Simulation summary

Q: What does HSE06 on r²SCAN+rVV10 geometries give for Zn/Sb co-substituted anatase TiO₂ with 1 Zn and 2 Sb on the Ti sublattice per 16 f.u. (most stable configuration found, fully relaxed cell, C2 symmetry) (remark: not checked against measurements)?
A: The theoretical band gap is 3.81 eV.

Q: What does HSE06 on r²SCAN+rVV10 geometries give for Pca2₁ HfO₂ with 6.25% Lu on cation sites, compensated by vacancies on 1.56% of O sites (polar-phase (111) in-plane lattice, ε∥ = +2%, this phase in its lowest-energy epitaxial orientation, single quasirandom Hf₃₀Lu₂O₆₃ supercell) (remark: not checked against measurements)?
A: The theoretical band gap (counting any defect levels) is 5.05 eV.

Task: estimate the HSE06 on r²SCAN+rVV10 geometries result for wurtzite GaN with Be on 16.7% of the cation sites and Ti on 16.7% of the cation sites (stress-free, one quasi-random Ga32Be8Ti8N48 cell, lowest unconstrained path found for polarization reversal in 48 formula units).
Answer: theoretical band gap (at the transition state) 2.66 eV

Task: estimate the GGA-PBEsol result for Sc:HfO₂ in the antipolar Pbca phase, 12.5 cation% Sc, with compensating V_O on 3.12% of O sites (polar-phase (111) in-plane lattice, ε∥ = +2%, this phase in its lowest-energy epitaxial orientation, single quasirandom Hf₂₈Sc₄O₆₂ supercell) (remark: not checked against measurements).
Answer: theoretical band gap (counting any defect levels) 3.80 eV

Task: estimate the HSE06 on r²SCAN+rVV10 geometries result for a bilayer of BiTeI (I-Bi-Te from the bottom) on BiTeI (Te-Bi-I from the bottom) in AbC AcB stacking (stacking written from the bottom layer up, anion sites capitalized) (remark: not checked against measurements).
Answer: theoretical band gap 1.98 eV

Q: What does HSE06 on r²SCAN+rVV10 geometries give for monoclinic P21/c ZrO₂ with 12.5% cation-site Eu doping and 3.12% of O sites vacant for charge compensation (0 GPa, Zr₂₈Eu₄O₆₂ quasirandom supercell, single configuration) (remark: not checked against measurements; 4f levels left out)?
A: The theoretical band gap (counting any defect levels) is 5.10 eV.

Q: What does HSE06 on r²SCAN+rVV10 geometries give for N/F anion-codoped Pca21 ZrO₂, N on 3.12% and F on 3.12% of the anion sublattice (unstressed, Zr₃₂O₆₀N₂F₂ simulation cell, uniform polarization switching through a tetragonal intermediate structure)?
A: The theoretical band gap (at the transition state) is 5.25 eV.

Q: What does HSE06 on r²SCAN+rVV10 geometries give for polar orthorhombic (Pca21) ZrO2 with S on 3.12% of the anion sites (stress-free, Zr32O62S2 cell, lowest unconstrained path found for polarization reversal in 32 formula units)?
A: The theoretical band gap (at the transition state) is 3.82 eV.

Q: What does HSE06 on r²SCAN+rVV10 geometries give for wurtzite AlN in which Ti replaces 2.08% of the cations and C replaces 2.08% of the anions (stress-free, single Al₄₇TiCN₄₇ special quasirandom structure, lowest-barrier path found without constraints for polarization reversal in 48 formula units)?
A: The theoretical band gap (at the transition state) is 4.80 eV.

Task: estimate the LDA result for a WS₂ multilayer of 6 layers in AbA CaC AbA CaC AbA BcB order (stacking written from the bottom layer up, anion sites capitalized) (remark: not checked against measurements).
Answer: theoretical band gap 0.93 eV

Q: What does LDA give for (Na, Nb) co-substituted perovskite BaTiO₃ (2 Na on Ba sites and 2 Nb on Ti sites per 8 formula units) (one SQS supercell relaxed to zero stress, Cm symmetry) (remark: not checked against measurements)?
A: The theoretical band gap is 1.93 eV.

Q: What does LDA give for a stack of two WSSe monolayers with opposing dipoles (S-W-Se/Se-W-S) in the AbA BcB arrangement (out-of-plane pressure of 8 GPa, stacking labeled bottom to top, anions in uppercase) (remark: not checked against measurements)?
A: The theoretical band gap is 1.05 eV.

Task: estimate the LDA result for monolayer ZrSSe on monolayer ZrS₂, S-Zr-Se from the bottom, in AbC BcA stacking (stacking order: bottom → top, anions: uppercase, in-plane lattices: strained to match) (remark: not checked against measurements).
Answer: theoretical band gap 0.17 eV

Q: What does HSE06 on r²SCAN+rVV10 geometries give for monolayer ZrSSe on monolayer SnS₂, Se-Zr-S from the bottom, in AbC BcA stacking (stacking order: bottom → top, anions: uppercase, in-plane lattices: strained to match) (remark: not checked against measurements)?
A: The theoretical band gap is 1.25 eV.

Task: estimate the r²SCAN result for (Mg, Zr) co-doped layered hexagonal AlN with 16.7% Mg and 16.7% Zr on the cation sites, layers held flat (film constrained in plane to the (0001) net of the wurtzite phase, equibiaxial strain +3%, alloy modeled by one Al₃₂Mg₈Zr₈N₄₈ SQS) (remark: the same calculation in HSE06 missed its lab check).
Answer: theoretical band gap (counting any defect levels) 1.07 eV

Task: estimate the r²SCAN+rVV10 result for antipolar Pbca HfO₂ co-doped with 3.12% La on the cation sublattice and 1.56% H on the anion sublattice (0 GPa, Hf₃₁LaO₆₃H quasirandom supercell, single configuration) (remark: not checked against measurements).
Answer: theoretical band gap (counting any defect levels) 4.71 eV

Q: What does optB86b-vdW give for a bilayer of GaSe-type Ga2SSe (S-Ga-Ga-Se from the bottom) in AbbA BccB stacking (stacking written from the bottom layer up, anion sites capitalized) (remark: not checked against measurements)?
A: The theoretical band gap is 1.67 eV.

Q: What does HSE give for Pca2₁ ZrO₂ with 6.25% Na on cation sites, compensated by vacancies on 4.69% of O sites (0 GPa, Zr₃₀Na₂O₆₁ quasirandom supercell, single configuration) (remark: not checked against measurements)?
A: The theoretical band gap (counting any defect levels) is 5.22 eV.

Q: What does HSE06 on r²SCAN+rVV10 geometries give for ZrO₂ (Pca2₁) doped with Sn at 6.25% of the cation sublattice ((001) film, +2% biaxial strain, Zr₃₀Sn₂O₆₄ SQS cell, homogeneous polarization switching with polar and spacer layers interchanged)?
A: The theoretical band gap (at the transition state) is 5.42 eV.

Q: What does r²SCAN+rVV10 give for a bilayer of GaSe-type GaInS2 (S-Ga-In-S from the bottom) on SnS2 in AbC AbbA stacking (stacking order: bottom → top, anions: uppercase, in-plane lattices: strained to match) (remark: not checked against measurements)?
A: The theoretical band gap is 1.19 eV.

Q: What does HSE06 on r²SCAN+rVV10 geometries give for w-Zn₀.₆₇Mg₀.₃₃O with Na at 8.33% of the metal sites and charge-balancing vacancies at 4.17% of the O sites (zero stress, single Zn₂₈Mg₁₆Na₄O₄₆ SQS, homogeneous polarization switching via the nonpolar h-BN-like phase)?
A: The theoretical band gap (at the transition state) is 2.68 eV.

Q: What does HSE06 on r²SCAN+rVV10 geometries give for wurtzite Al0.67Sc0.33N with Ca on 8.33% of the cation sites and Hf on 8.33% of the cation sites (stress-free, one quasi-random Al24Sc16Hf4Ca4N48 cell) (remark: this method missed its lab check)?
A: The theoretical band gap (counting any defect levels) is 3.26 eV.

Q: What does HSE06 on r²SCAN+rVV10 geometries give for Pca2₁ HfO₂ with Mg on 3.12% and Mo on 3.12% of the cation sites (no applied stress, one quasirandom Hf₃₀MgMoO₆₄ supercell, single-domain homogeneous reversal, Pbcm-mediated, O crossing from one side of the cation planes to the other)?
A: The theoretical band gap (at the transition state) is 2.97 eV.

Task: estimate the GGA-PBEsol result for rocksalt-structured GaN with 8.33% of its cation sites taken by Li and 16.7% by Ti (0 GPa, Ga₃₆Ti₈Li₄N₄₈ quasirandom supercell, single configuration) (remark: the same calculation in HSE06 missed its lab check).
Answer: theoretical band gap (counting any defect levels) 1.28 eV

Task: estimate the HSE06 on r²SCAN+rVV10 geometries result for Pca2₁ HfO₂ with 6.25% Y on cation sites, compensated by vacancies on 1.56% of O sites ((111) film, 0% biaxial strain, Hf₃₀Y₂O₆₃ SQS cell, homogeneous polarization switching via the tetragonal phase).
Answer: theoretical band gap (at the transition state) 5.39 eV

Q: What does HSE06 on r²SCAN+rVV10 geometries give for sodium- and boron-codoped wurtzite ZnO, with 25% and 25% of cation sites occupied, respectively (0 GPa, Zn₂₄Na₁₂B₁₂O₄₈ quasirandom supercell, single configuration) (remark: this method missed its lab check)?
A: The theoretical band gap (counting any defect levels) is 3.21 eV.

Task: estimate the HSE06 on r²SCAN+rVV10 geometries result for Pca2₁ ZrO₂ with Ba on 6.25% and Nb on 12.5% of the cation sites (no applied stress, one quasirandom Zr₂₆Nb₄Ba₂O₆₄ supercell, single-domain homogeneous reversal, Pbcm-mediated, O crossing from one side of the cation planes to the other).
Answer: theoretical band gap (at the transition state) 4.30 eV

Q: What does r²SCAN give for AlN in the sodium chloride structure with Ti occupying 8.33% of the cation positions and C occupying 8.33% of the anion positions (0 GPa, Al₄₄Ti₄C₄N₄₄ quasirandom supercell, single configuration) (remark: the same calculation in HSE06 missed its lab check)?
A: The theoretical band gap (counting any defect levels) is 1.57 eV.

Q: What does HSE06 on r²SCAN+rVV10 geometries give for boron- and lutetium-codoped wurtzite AlN, with 16.7% and 16.7% of cation sites occupied, respectively (stress-free, single Al₃₂B₈Lu₈N₄₈ special quasirandom structure, lowest-barrier path found without constraints for polarization reversal in 48 formula units)?
A: The theoretical band gap (at the transition state) is 3.83 eV.

Task: estimate the HSE06 on r²SCAN+rVV10 geometries result for anatase TiO2 with 3 B for Ti and 1 interstitial B in 16 formula units (lowest arrangement found, stress-free, space group P1) (remark: not checked against measurements).
Answer: theoretical band gap 4.31 eV

Task: estimate the HSE06 on r²SCAN+rVV10 geometries result for Pca2₁ Hf₀.₇₅Zr₀.₂₅O₂ with 3.12% Sr on cation sites, compensated by vacancies on 1.56% of O sites (stress-free, single Hf₂₃Zr₈SrO₆₃ special quasirandom structure, lowest-barrier path found without constraints for polarization reversal in 32 formula units).
Answer: theoretical band gap (at the transition state) 5.29 eV

Q: What does HSE06 on r²SCAN+rVV10 geometries give for ZrO₂ in the polar orthorhombic phase (space group Pca2_1, No. 29) with uncompensated V_O on 1.56% of O sites (film normal (111), 0% biaxial strain, Zr₃₂O₆₃ supercell, collective polarization reversal through Pbcm (No. 57), oxygen crossing the cation planes)?
A: The theoretical band gap (at the transition state) is 2.60 eV.